Simulation summary

Within r²SCAN+rVV10//rev-vdW-DF2, formation of cyclo[CH2CH2CHCHCH]* and H* from cyclo[CH2CH2CH2CHCH]* on the CoSi2(110) facet with Co/Si termination (remark: the same calculation in rev-vdW-DF2 missed its lab check) is found to have an activation barrier from the adsorbed reactant of 0.77 eV and an energy of the transition state relative to the gas-phase reactant of -0.77 eV.
Within HSE06 ΔSCF on r²SCAN+rVV10 geometries, an F atom (in ClF2; bonded to Cl, and to In of the surface) of reacted ClF3 (split into ClF2 (on In and O) and F (on Zn)) on bare amorphous InGaZnO4 substrate (0.86 nm⁻² coverage) (remark: its lab check passed, but had no case like this; one small patch, and a learned potential made the glass; other products may be lower; less sure, as electrons probably drifted into a level that the hole pulls down) is found to have a core-level F 1s binding energy (from the vacuum level of the adsorbate-free surface, calibrated to one measured line) of 690.91 eV.
A Cl atom (in Cl4Mo; bonded to Mo, and to 2 Ru of the surface; one of 2 alike) of the adsorbed product of the step MoCl5 → MoCl4* + Cl* on bare (0001)-oriented ruthenium surface (0.99 nm⁻² coverage) was studied in PBEsol ΔSCF on r²SCAN+rVV10 geometries (remark: its lab check passed, but had no case like this; the product may have lower forms), where its core-level Cl 2p3/2 binding energy (from the Fermi level, calibrated to one measured line) equals 199.11 eV.
Within r²SCAN+rVV10, wurtzite GaN with Ca on 16.7% of the cation sites and Hf on 16.7% of the cation sites ((0001) film at +2% biaxial strain, one quasi-random Ga32Ca8Hf8N48 cell) (remark: not checked against measurements) is found to have a longitudinal sound speed along c at open circuit of 5.96 km/s.
Within optB88-vdW//rev-vdW-DF2, CCHCHCCHCO(a) → CHCCHCHC(a) + CO(a) on the rhodium (211) surface (remark: the same calculation in rev-vdW-DF2 missed its lab check) is found to have an activation barrier from the adsorbed reactant of 0.64 eV.
the gas-phase dissociative ionization e⁻ + Ta(NtBu)F → TaF⁺ + NtBu + 2 e⁻ was studied in PBE0-D3(BJ)//ωB97X-D3(BJ) (remark: not checked against measurements), where its thermochemical threshold energy at 0 K equals 13.37 eV.
The reaction Ge-S + HF → Ge-F + H-S of one molecule with one Ge-S bond in glassy GeS2 (for one 2.35 Å Ge–S bond chosen for its low-energy transition state, attacked Ge coordinated by 2 S, leaving S by 2 Ge, Ge–S–Ge angle 83°) was studied in r²SCAN+rVV10 (remark: a learned potential made the glass), where its zero-point correction to the energy of the molecule beside the bond before it reacts (relative to the free gas and the empty glass) equals 0.05 eV.
Within PBEsol ΔSCF on r²SCAN+rVV10 geometries, a Cl atom (bonded to Al and 2 Ru of the surface) of reacted WOCl4 (split into Cl3OW (on Al and Ru) and Cl (on Al and Ru)) on bare RuAl(110) (coverage 1.00 per nm²) (remark: its lab check passed, but had no case like this; other products may be lower) is found to have a core-level Cl 2p3/2 binding energy (from the Fermi level, calibrated to one measured line) of 198.76 eV.
Within rev-vdW-DF2, MoO(OH)Br2 adsorbed on Si-terminated tetragonal MoSi2(112) (remark: this method missed its lab check; the surface itself rearranges) is found to have a formation energy (against Mo(s), HBr(g), H2O(g) and H2(g)) of -4.02 eV.
Within transition-state theory on r²SCAN-D4//PBE0-D3(BJ), the gas-phase reaction PH2(tBu) + H2O → PH(tBu)(OH) + H2 (remark: not checked against measurements; the barrier from the reactants' complex may be much higher) is found to have a log10 of the rate per molecule in s⁻¹ under 100 Pa of the co-reactant (200 °C) of -24.1, a log10 of the rate per molecule in s⁻¹ under 100 Pa of the co-reactant (300 °C) of -19.5 and a log10 of the rate per molecule in s⁻¹ under 100 Pa of the co-reactant (400 °C) of -16.2.
the polar Pca2₁ phase of Hf0.5Zr0.5O2 with 6.25 cat.% Ti (film orientation (111), biaxial strain -1%, alloy model: one Hf15Zr15Ti2O64 SQS, domain state: single, tensor axes: 1 = long axis, 3 = P direction from the fluorite reference) was studied in DFT (LDA) (remark: not checked against measurements), where its elastic constant C44 equals 91 GPa, its elastic constant C55 equals 100 GPa and its elastic constant C66 equals 141 GPa.
Within PBEsol ΔSCF on HSE06 geometries, a Si atom (bonded to 3 O at 1.62 to 1.66 Å and 1 Si at 2.47 Å; 1.3 Å from the defect's centre; 5.6 Å into the amorphous SiO2 from the interface) at an O vacancy (charge 0; 5.6 Å into the amorphous SiO2 from the interface) in a stack of SiO2 on Si0.75Ge0.25(001) strained to Si (remark: atoms' shifts narrowly missed their lab check; one small model of the interface; the alloy is an ordered stand-in; a final state kept from drawing electrons into an empty level; the frozen core made Si's shifts 12% too large in test molecules; includes this model's interface dipole) is found to have a core-level Si 2p binding-energy shift (relative to the mean line inside the Si0.75Ge0.25 without the defect) of 3.52 eV, an initial-state part of the Si 2p shift (relative to the mean line inside the Si0.75Ge0.25 without the defect) of 1.57 eV and a final-state (screening) part of the Si 2p shift (relative to the mean line inside the Si0.75Ge0.25 without the defect) of 1.95 eV.
Si dangling bond with two Si and one O back bonds near the Si(001)/Al2O3 interface (0.6 Å into the Si from interface 1, the upper (001) face of Si against Al2O3, total charge 0, reaction: Si• + H2 → Si-H + H) was studied in HISS + transition-state theory with a kT/h prefactor (remark: one path at one site in one model; the released atom ends up bonded, not free; may include a change elsewhere in the stack; the same calculation in HSE06 missed its lab check), where its log10 of the zero-point-corrected forward rate per second (at 125 °C) equals 3.1 and its log10 of the zero-point-corrected forward rate per second (at 400 °C) equals 7.3.
The initial uptake of tetrakis(dimethylamido)hafnium after the inhibitor butanethiol (100 Pa; a layer with a one-molecule gap in each cell wherever it stays) on bare TiN(100) versus amorphous HfO2 with 6.7 OH per nm² (precursor partial pressure 10 Pa) was studied in transition-state theory on rev-vdW-DF2//r²SCAN+rVV10 (no better than guessing on published processes) (remark: this method missed its lab check on sticking probabilities; first steps on ideal surfaces, not a film's selectivity; one patch of a glass that a learned potential made; the limits are for a further step that takes 1 s or no time; this approach missed its lab check on selectivity; uptake on HfO2 is rough; uptake on TiN(100) may be too low), where its lower limit of log10 of the uptake rate on TiN(100) over that on HfO2 (150 °C) equals -47.0, its lower limit of log10 of the uptake rate on TiN(100) over that on HfO2 (250 °C) equals -40.2, its upper limit of log10 of the uptake rate on TiN(100) over that on HfO2 (150 °C) equals -45.9 and its upper limit of log10 of the uptake rate on TiN(100) over that on HfO2 (250 °C) equals -37.5.
the reaction N(CH3)2* → CH3NCH2* + H* on N-terminated ε-TaN(10-11) was studied in optB88-vdW//rev-vdW-DF2 (remark: not checked against measurements), where its reaction energy (each species adsorbed separately) equals -1.09 eV.
Within r²SCAN+rVV10, Ruddlesden-Popper Sr5Ti4O13 ((001) film clamped to the lattice of SrRuO3, space group Ccc2) (remark: not checked against measurements; its symmetry isn't settled) is found to have a computed band gap of 2.22 eV.
The reaction HfI4 → HfI3* + I* on amorphous WO3 with 4.1 OH/nm² (model of the native oxide on W) (lateral cell area: 1.46 nm²) was studied in HSE06-D3(BJ)//r²SCAN+rVV10 (remark: r2SCAN+rVV10 missed its lab check on barriers; from a constrained structure, not a true saddle; one patch of a glass that a learned potential made), where its activation barrier (from the adsorbed state) equals 0.34 eV and its transition-state energy (relative to the separated reactants) equals -1.32 eV.
Within rev-vdW-DF2, the band of the Hf-O stretch of OH bonded to Hf (one mode per cell) at the reacting site before the step O-H* + Hf(OMe)4 → O-Hf(OMe)3* + MeOH on hydroxylated (-111) face of monoclinic-phase HfO2 with singly coordinated OH at 2.3 nm⁻² and bridging OH at 2.3 nm⁻² (lateral cell size 1.3 nm²) is found to have a mean length of the stretching bonds of 2.050 Å.
Within TASK on r²SCAN+rVV10 geometries, a ferroelectric Pca2_1 Hf0.5Zr0.5O2(001) film sandwiched between W(110) electrodes under short-circuit conditions (8 cation planes thick, ordered alloy, bcc W strained to fit the film, abrupt single-domain model, polarization counted from cubic fluorite, with 1/2 H added for each outermost cation at its top interface, at the bottom electrode) (remark: the same calculation in r2SCAN+rVV10 missed its lab check; includes any change in the interface's bonding) is found to have a change in the electron barrier on polarization switching (pointing away from the electrode minus toward it) of -0.35 eV.
Within transition-state theory on r²SCAN+rVV10 (no better than guessing on published processes), the initial uptake of HfCl4 after the inhibitor butylphosphonic acid (100 Pa; a layer with a one-molecule gap in each cell wherever it stays) on bare C54-TiSi2(001) versus amorphous SiO2 with 4.1 OH per nm² (precursor at 10 Pa) (remark: this method missed its lab check on sticking probabilities; first steps on ideal surfaces, not a film's selectivity; one patch of a glass that a learned potential made; the limits are for a further step that takes 1 s or no time; the slab has a lower form; this approach missed its lab check on selectivity; uptake on SiO2 may be too high; uptake on TiSi2(001) is rough) is found to have a lower limit of log10 of the uptake rate on TiSi2(001) over that on SiO2 (250 °C) of -3.6, a lower limit of log10 of the uptake rate on TiSi2(001) over that on SiO2 (350 °C) of -5.8, a upper limit of log10 of the uptake rate on TiSi2(001) over that on SiO2 (250 °C) of 0.0 and a upper limit of log10 of the uptake rate on TiSi2(001) over that on SiO2 (350 °C) of 0.0.
the gas-phase reaction AlH3(NEtMe2) + H2O → AlH2(OH)(NEtMe2) + H2 was studied in ωB97M(2)//PBE0-D3(BJ) (remark: not checked against measurements; the barrier from the reactants' complex may be much higher), where its activation enthalpy at 298 K (one step, from separated reactants) equals 36.8 kJ/mol.
Within LAK on r²SCAN geometries, an O atom (bonded to 3 In and 1 Zn; 2.89 Å from the defect) at an O vacancy holding one H (charge -1; as H on metal; the missing O was bonded to 3 In; nearest metals In at 1.5 Å, In at 2.2 Å, Ga at 2.5 Å, In at 2.7 Å and In at 3.5 Å) in amorphous In-Ga-Zn oxide (In:Ga:Zn = 3:1:2) (remark: such values missed their lab check; a learned potential made the glass; it may ionize in a larger cell; metals trap two of the electrons, and in HSE06 such forms are almost never as stable as charge +1; includes a lasting rearrangement of the glass) is found to have a quadrupole coupling C_Q of ¹⁷O of 1.85 MHz.
Within hybrid DFT (HSE06), Ta on Zr's site in monoclinic ZrO2 (P21/c) (in its lowest form at each charge) (remark: not checked against measurements) is found to have a relaxation volume (charge +1, Fermi level at the valence band top) of -3.9 Å³, a relaxation volume (charge +1, Fermi level at the conduction band bottom) of -4.4 Å³, a slope of the formation energy with tensile biaxial strain in the (001) plane (charge +1, Fermi level at the valence band top) of 113 meV/% and a slope of the formation energy with tensile strain under uniaxial stress along [100] (charge +1, Fermi level at the valence band top) of 57 meV/%.
perovskite-phase SrTiO3 with Hf occupying 1 of the Ti sites in 4 formula units (pseudomorphic (110) layer, equibiaxial strain -2%, crystal symmetry P1, pseudocubic axis convention a ≤ b) was studied in DFT-PBEsol (remark: not checked against measurements; for one orientation of the dopants; omits the quantum motion that keeps real SrTiO3 non-polar; includes local shifts around the defects), where its mean polar displacement of Ti along a equals 0.059 Å, its mean polar displacement of Ti along b equals 0.056 Å and its mean polar displacement of Ti along c equals 0.016 Å.